First-principles data

the gas-phase protolysis SnCl4 + CH3OH → Sn(CH3O)Cl3 + HCl / CCSD(T)//ωB97X-D3(BJ) (remark: the same calculation in ωB97M-V missed its lab check on activation energies; its basis overbinds saddles with such heavy atoms, so the barrier is probably too low) / activation enthalpy at 298 K (from separated reactants, singlet path) 45.6 kJ/mol
monoclinic ZrO2 in P21/c, Ru on Zr's site, in its lowest form at each charge / r²SCAN (remark: not checked against measurements) / transition level above valence band (+1/0) 1.49 eV / pressure coefficient of the transition level's height above the valence band (+1/0) 4 meV/GPa / pressure coefficient of the transition level's depth below the conduction band (+1/0) -3 meV/GPa
zinc-blende GaP in F-43m, Mg on Ga's site, charge -1, no free-carrier scattering, 1e20 defects/cm³ / PBEsol (partly with r2SCAN force constants) + T-matrix and Boltzmann transport (remark: the same calculation in r2SCAN missed its lab check on dopants that give free carriers; the defect's scattering is probably a little low) / reduction of the lattice thermal conductivity at 300 K 46 % / added thermal resistivity at 300 K 8.7 m K/kW
4H-SiC, Cr at the Si position (Cr_Si), 4H polytype, charge +1, spin 1/2, on the hexagonal site of Si, about C1 symmetry, nucleus: Si with 4 C at 1.88 to 1.91 Å, 3.1 Å from the atom with the most spin, mean of 3 alike / r2SCAN on HSE06 geometries (remark: the isotropic part lacks core polarization) / isotropic ²⁹Si hyperfine coupling a -19.5 MHz / axial ²⁹Si hyperfine coupling b (A∥ = a + 2b) -1.15 MHz